First-principles data

Crystal, Space group, Case, Method, Remark, Result
Hf5ZrCo2, Cm, -, DFT-r2SCAN, -, density of states within about 0.4 eV of the Fermi energy 1.123 states/eV per atom; Zr3Co–Hf3Co mixing energy (Cmcm endmembers as reference) 2.723 meV atom⁻¹
Mo7W5, C2/m, -, MACE-MPA-0 (machine-learned potential), without LO-TO splitting, highest Γ-point phonon frequency 251 cm⁻¹
H2MnSeO5, C2/c, "neutral V_Mn center, 36-site supercell", DFT-PBEsol, not the ground state, net spin magnetization integrated over the cell 13 Bohr magnetons; largest local spin magnetic moment μ_spin 4.093 Bohr magnetons
TiHf2N3, P21/m, "S_N center (next to 5 Hf and 1 Ti), substituted fraction x = 1/12", DFT-HSE06, doubtful: it includes the strain energy of another functional's geometry, ΔE_sub 2.97 eV